DFT results

Zn<sub>4</sub>SeS<sub>3</sub> (space group R3m, #160), Zn-site Al (Al<sub>Zn</sub>), Wyckoff position 3a at (0, 0, 0), chemical potentials most favourable to the defect by r2SCAN with HSE06 band edges => formation energy with Fermi level in mid gap -0.13 eV
(110)-oriented alpha-Sn<sub>3</sub>Co surface, outermost layer Sn, subsurface Sn and Co by r2SCAN meta-GGA => surface energy 0.7 J/m2
Sr3CaIr2O9 (space group P21/c), (001) surface, ending in O over O and Sr2Ca2 and, on the other side, ending in O over O, O, O and Sr2Ir2 by r2SCAN meta-GGA => mean surface energy 1.46 J/m², mean tensile surface stress averaged over directions 0.2 N/m
K<sub>2</sub>SeBr<sub>6</sub> (space group P4/mnc, #128), H interstitial (H<sub>i</sub>) by r2SCAN+rVV10 with HSE06 band edges => zero phonon line (hole capture at charge 0) 1.35 eV, relaxation energy (hole capture at charge 0) 0.86 eV, mean phonon energy (hole capture at charge 0) 19 meV, lower bound on the Huang Rhys factor (hole capture at charge 0) 45.3, classical barrier to nonradiative capture (hole capture at charge 0) 0.07 eV
(001)-oriented Ca<sub>5</sub>Ge<sub>3</sub>O<sub>11</sub> surface (space group P-1, #2), outermost layer half a layer of Ca, subsurface O, from the bulk band edges by r2SCAN meta-GGA => ionization potential 4.0 eV
(1-10)-oriented SnZnCu<sub>2</sub>Se<sub>3</sub>S surface (space group P1, #1), outermost layer CuSnSeS, subsurface ZnSe, from the bulk band edges by HSE06 hybrid DFT => electron affinity 4.6 eV
Hf<sub>2</sub>ON<sub>2</sub> (space group I4/mmm, #139) by r2SCAN meta-GGA => cohesive energy with spin-orbit coupling 7.31 eV/atom
Mn<sub>3</sub>CrP<sub>6</sub>O<sub>24</sub> (space group R3, #146) by r2SCAN meta-GGA => magnetisation 0.087 T
monoclinic Ga<sub>2</sub>O<sub>3</sub>, Sn–F complex (Sn<sub>Ga</sub>–F<sub>O</sub>) by HSE06 hybrid DFT => metastable transition level above valence band (+2/+1) 4.04 eV, metastable transition level below conduction band (+2/+1) 0.15 eV, metastable transition level above valence band (+1/0) 3.55 eV, metastable transition level below conduction band (+1/0) 0.63 eV
(001)-oriented double perovskite WNiSr<sub>2</sub>O<sub>6</sub> surface (space group I4/m, #87), outermost layer Sr<sub>2</sub>O<sub>2</sub>, subsurface NiWO<sub>4</sub>, from the bulk band edges by HSE06 hybrid DFT => ionization potential 5.0 eV
CdCuAgSiS<sub>4</sub> (space group I-4, #82), Si-site P (P<sub>Si</sub>), at the defect's most favorable μ limit by r2SCAN with HSE06 band edges (remark: further charges may be stable) => formation energy with Fermi level at valence band top (charge +1) -0.34 eV, formation energy with Fermi level at valence band top (charge 0) 1.54 eV, formation energy with Fermi level at valence band top (charge -1) 3.40 eV
(0001)-oriented IrRh<sub>3</sub>Sr<sub>2</sub> surface (space group R-3m, #166), outermost layer half a layer of Ir, subsurface Sr by r2SCAN meta-GGA => outer atoms move out from slab middle (Ir) -0.37 Å
YNi4As2 (space group P42/mnm), (100) surface, ending in half a plane of Y over Ni by r2SCAN meta-GGA => work function 3.0 eV
HgMg<sub>3</sub>Se<sub>4</sub> (space group P-43m, #215), Mg-site Al (Al<sub>Mg</sub>) by HSE06 hybrid DFT => transition level above valence band (+1/0) 2.30 eV, transition level below conduction band (+1/0) 0.03 eV
CaF2 (space group Fm-3m), interstitial Ca, in the growth that favours it most by r2SCAN with HSE06 band edges => formation energy with Fermi level in mid gap -1.78 eV
YB<sub>6</sub> (space group Pm-3m, #221), dilute Si impurity by r2SCAN meta-GGA (remark: it replaces Y; with a chemical potential of -3.23 eV for the replaced atom) => heat of solution from its element 2.32 eV